Calculated properties

| crystal | symmetry | case | experiment | functional | remark | result |
|---|---|---|---|---|---|---|
| SnAlMo$_4$C$_2$ | No. 187 | - | - | r2SCAN | - | calculated density 8.200 g/cc; mean NN distance 2.303 angstrom; lattice parameter a 3.104 angstrom; c 13.43 angstrom; ⟨d⟩ from the Mo site to its 3 NNs 2.122 angstrom |
| Lu | No. 194 | +3% (11$\bar{2}$0) biaxial strain | unstrained Lu (P63/mmc): band gap 0 eV (a metal, no gap) | HSE12 | - | computed electronic band gap 0.00 eV |
| Li$_2$GeSe$_3$ | No. 9 | - | - | SCAN+rVV10 | doubtful | electron effective mass 0.44 m0 |
| CuIn4P4Se | R3m | - | - | MACE-MPA-0 (machine-learned potential) | - | arithmetic mean of the Voigt and Reuss shear moduli 24.60 GPa; Hill-averaged Young's modulus 64.46 GPa; elastic constant C$_{11}$ 102.4 GPa; elastic constant C$_{12}$ 39.66 GPa; elastic constant C$_{13}$ 30.01 GPa; elastic constant C$_{33}$ 105.2 GPa |
| SnSi$_4$Ge$_2$C | No. 8 | -1.5% (001) biaxial strain | - | PBEsol | - | avg. in-plane stress (+ = tension) -2.144 GPa |
| RuGaGe | F-43m | - | - | PBEsol | - | electronic density of states near the Fermi level (within about 0.2 eV) 0.568 states/eV per atom; average Fermi velocity 6.958 10⁵ m/s; arithmetic mean of the Voigt and Reuss shear moduli 20.62 GPa; Hill-averaged Young's modulus 58.98 GPa; elastic constant C$_{11}$ 160.6 GPa; elastic constant C$_{12}$ 131.3 GPa |
| AgCsC$_2$ | No. 123 | - | - | LDA | - | computed min. direct gap 2.013 eV |
| CsRbSn2O3 | R-3m | -2.4% biaxial strain in the (10-10) plane, other dimensions held | - | PBEsol | - | strain energy 5.559 meV/atom; avg. in-plane stress (+ = tension) -1.613 GPa |
| Cs2Al2P2S | C2/m | -1% biaxial strain in the (001) plane | - | PET-OMat-S (machine-learned potential) | without LO-TO splitting | highest phonon wavenumber at q = 0 (without LO–TO splitting) 430 1/cm |
| La$_6$As$_3$P | No. 8 | +1.5% strain applied along the [100] axis | - | r²SCAN+SOC | - | electronic density of states near the Fermi level (within about 0.2 eV) 0.739 states/eV per atom; strain energy 1.092 meV/atom; stress along the uniaxial loading direction (positive for tension) 0.632 GPa |
| AlInScHf | No. 139 | - | - | HSE06 | without LO-TO splitting | highest phonon wavenumber at q = 0 (without LO–TO splitting) 302 1/cm |
| Sr$_4$SbCl$_5$ | No. 71 | - | - | PBEsol | - | mean atomic volume 31.5 Å³/atom |
| NaTlSe2 | R-3m | on the lattice of NaTlS2 | - | PBEsol | - | computed electronic band gap 0.00 eV |
| Co$_2$CaSi$_2$ | No. 139 | at the lattice parameters of CaAg$_2$Si$_2$ | - | rSCAN | - | computed electronic band gap 0.00 eV |
| InNb$_5$ | No. 123 | +3.6% (001) biaxial strain | - | AM05 | - | mean atomic volume 18.7 Å³/atom |
| ZnLuMg | No. 189 | - | - | AM05 | - | electronic density of states near the Fermi level (within about 0.2 eV) 0.649 states/eV per atom |